Calculated properties

DD-r²SCAN run on ferroelectric orthorhombic hafnium dioxide, lanthanum–nitrogen defect pair (La_Hf–N_O), most stable configuration of each charge state (remark: the supercell may bias an open shell's anisotropy; not checked against measurements) finished: minimum eigenvalue of the elastic dipole tensor P(q = +1), electron chemical potential at the VBM (positive for a defect that expands the host) = 17.7 eV, middle principal elastic dipole moment at charge +1, Fermi level at VBM (sign convention: positive expands the crystal) = 23.1 eV, maximum principal elastic dipole, charge +1, EF − E_VBM = 0 (positive for expansion) = 26.7 eV